{"compound": "C14H2F10N2O2", "space_group": "P21/c, #14", "method": "r2SCAN+rVV10", "cell volume per atom [Å^3/atom]": 10.9}
{"compound": "La2Cu4Ge3As", "space_group": "P4mm", "method": "r2SCAN meta-GGA", "cell volume per atom [Å^3/atom]": 18.1}